{"compound": "CoLi6Sn2", "space_group": "P-62m, no. 189", "method": "LDA", "spin polarization near the Fermi level [%]": -58.62, "maximum local spin moment [μB]": 1.242}